crystal	space group	theory	remark	result
Zn4OTe2S	P-42m	HSE06	doubtful: it includes the strain energy of another functional's geometry	formation energy -0.7 eV atom⁻¹
SrRu2GeAs	I4mm	SCAN+rVV10	-	average volume per atom 19 Å³/atom